Calculated properties

The (110) facet of L10 PdAu (10.0 Å film) was studied in DFT (r2SCAN), where its vacuum work function equals 5.33 eV. barium diselenide (BaSe2) [C2/c, #15] was studied in WC (remark: doubtful), where its m_h* (harmonic average over directions) equals 1.186 m0. The (001) facet of dinickel germanide (Ni2Ge) [Pnma, #62] (10.9 Å film) was studied in DFT (PBE), where its mean nearest-neighbor separation equals 2.393 Å, its separation of the film's two opposite outermost atomic planes equals 9.651 Å and its minimum distance between any two atoms equals 2.257 Å. Within PET-OMat-S (machine-learned potential), YScN2 [P4/mmm, #123] is found to have an atomic volume of 13.2 A^3/atom. The (010) facet of double perovskite LiLa2TaO6 (5.8 Å film) was studied in vdW-DF-cx (remark: doubtful: it includes the strain energy of another functional's geometry), where its surface energy equals 1.41 J/m². Zn4S3Te [Amm2, #38] was studied in DFT (PBE), where its atomic volume equals 22.4 A^3/atom. Within vdW-DF, the (010) facet of Sc3InAlN5 [Imm2, #44] (6.7 Å film) is found to have a theoretical minimum direct band gap of 1.028 eV. Mo3SnS8 [P-6m2, #187] was studied in r2SCAN+D3(BJ), where its lattice constant a equals 3.274 Å and its lattice parameter c equals 24.49 Å.